Calculated properties

DFT (PBEsol) run on In2GaAlP3Bi in Cm finished: enthalpy of formation = -0.15 eV per atom
hybrid DFT (HSE06) run on TlRhF6 in R-3 finished: enthalpy of formation = -1.83 eV per atom
DFT (LDA) run on Hf-Ti-Mo-Pt compound HfTiMoPt in P4mm finished: enthalpy of formation = -0.64 eV per atom
DFT (LDA) run on ordered GeS0.2Se0.6Te0.2 in R3m finished: enthalpy of formation = -0.21 eV per atom
hybrid DFT (HSE06) run on titanium palladium silicide TiPdSi in P-6m2 finished: enthalpy of formation = -0.84 eV per atom
MACE-MPA-0 (machine-learned potential) run on nickel platinum silicide NiPt3Si8 in Pm-3m finished: enthalpy of formation = -0.38 eV per atom
hybrid DFT (HSE06) run on barium strontium sulfide Ba2SrS3 in Immm (remark: doubtful: it includes the strain energy of another functional's geometry) finished: enthalpy of formation = -2.28 eV per atom
DFT (r2SCAN) run on Sc2AgGa3 in P3m1 finished: enthalpy of formation = -0.57 eV per atom
hybrid DFT (HSE06) run on SrPdO3 in P6322 (remark: doubtful: it includes the strain energy of another functional's geometry) finished: enthalpy of formation = -1.45 eV per atom
DFT (LDA) run on PbGe2S2Se in Cmc21 (remark: doubtful: it includes the strain energy of another functional's geometry) finished: enthalpy of formation = -0.30 eV per atom
PET-OMat-S (machine-learned potential) run on Ta-Ag-Au compound Ta6AgAu3 in Amm2 finished: enthalpy of formation = -0.07 eV per atom
DFT (PBEsol) run on Cr-Ni-Au-Pd compound Cr2Ni3AuPd2 in Fmmm finished: enthalpy of formation = 0.08 eV per atom
DFT (PBEsol) run on strontium palladium lithium nitride Sr2PdLiN in P4/mmm finished: enthalpy of formation = -0.48 eV per atom
SevenNet-l3i5 (machine-learned potential) run on Y-Zn-In-Al compound Y3ZnIn2Al3 in P-62m finished: enthalpy of formation = -0.47 eV per atom
DFT (LDA) run on magnesium lead zinc selenide Mg2PbZnSe4 in I-42m finished: enthalpy of formation = -0.81 eV per atom
MS0 run on Ti4Ru3Al in Pmmm (remark: doubtful: it includes the strain energy of another functional's geometry) finished: enthalpy of formation = -0.72 eV per atom
DFT (r2SCAN) run on Sc-Cu-Zn compound Sc2Cu2Zn in Immm finished: enthalpy of formation = -0.30 eV per atom
r²SCAN+SOC run on ordered Hg0.25Zn0.75Se0.5Te0.5 in Pm (remark: doubtful: it includes the strain energy of another functional's geometry) finished: enthalpy of formation = -0.56 eV per atom
rVV10 run on barium iron rhodium phosphide BaFeRhP2 in I-4m2 finished: enthalpy of formation = -0.88 eV per atom
hybrid DFT (HSE06) run on ordered Ta0.5Nb1.5Ni in Amm2 finished: enthalpy of formation = -0.07 eV per atom
DFT (r2SCAN) run on rubidium silver selenide RbAgSe in P4/nmm finished: enthalpy of formation = -0.78 eV per atom
AM05 run on CdSnO3 (cadmium metastannate) in P21/m finished: enthalpy of formation = -1.34 eV per atom
RPA@r²SCAN run on TeS in P63/mmc (remark: doubtful: it includes the strain energy of another functional's geometry) finished: enthalpy of formation = 0.36 eV per atom
PET-MAD-S 1.6 (machine-learned potential) run on Ta-Rh compound Ta3Rh5 in Amm2 finished: enthalpy of formation = -0.55 eV per atom
PBEsol+D3(BJ) run on HgGaAlTe3Se in P1 finished: enthalpy of formation = -0.35 eV per atom
vdW-DF3-opt1 run on Al7As5Sb2 in I-4m2 (remark: doubtful: it includes the strain energy of another functional's geometry) finished: enthalpy of formation = -0.39 eV per atom
DFT (r2SCAN) run on silver gallium bismuth selenide AgGa2BiSe2 in I-4m2 finished: enthalpy of formation = -0.28 eV per atom
MACE-MPA-0 (machine-learned potential) run on ordered LiBa0.5Ca0.5Sb0.5As0.5 in C2/m finished: enthalpy of formation = -0.97 eV per atom
r²SCAN+rVV10 run on mercury molybdenum nitride Hg3MoN4 in Pmn21 finished: enthalpy of formation = 0.47 eV per atom
DFT (PBEsol) run on barium platinum zinc germanide BaPtZn2Ge in I4mm finished: enthalpy of formation = -0.53 eV per atom
PET-MAD-S 1.6 (machine-learned potential) run on Al5P2AsN2 in I-4m2 finished: enthalpy of formation = -0.81 eV per atom
r²SCAN+D3(BJ) run on Sr-Au-Zn-Ga compound SrAu2ZnGa in I-4m2 (remark: doubtful: it includes the strain energy of another functional's geometry) finished: enthalpy of formation = -0.58 eV per atom